Simulation summary

hydrogen interstitial in the subsurface region of Ru(0001) (the most weakly bound atom of an adsorbed layer of 10.5 H atoms/nm² (6 per cell), with the others left on the surface, most stable site 2.15 to 4.3 Å deep) was studied in rev-vdW-DF2, where its h_H above the clean-surface top atomic plane equals -3.16 Å, its nearest H–Ru separation equals 1.91 Å, its distance between H and its nearest H neighbour in the adsorbed layer equals 4.56 Å and its net charge on hydrogen (Bader partitioning) equals -0.17 e.
Ru adatom on a free-standing 1H-WSe2 monolayer containing a single top-layer Se vacancy (where it lands from below) was studied in r2SCAN+rVV10 (remark: this method missed its lab check), where its z − z_mid, with z_mid the mid-plane of the sheet equals -2.75 Å.
Within optB88-vdW//rev-vdW-DF2, OC(O)CC(O)CO adsorbed on the Cu(111) surface (remark: the same calculation in rev-vdW-DF2 missed its lab check; some starts fell apart, so it may be short-lived) is found to have a formation energy referenced to gas-phase H2O, CH4 and H2 of 8.76 eV.
Within PBEsol + Kubo-Greenwood, H randomly substituted for C in titanium monocarbide (Fm-3m, #225) (5.8 per 100 lattice sites, or 12% of the C sites, atoms at rest, averaged over directions) (remark: not checked against measurements) is found to have a ρ_res of 195 micro-ohm cm and a ρ_res/c (c = defect concentration) of 34 μΩ cm per % of sites.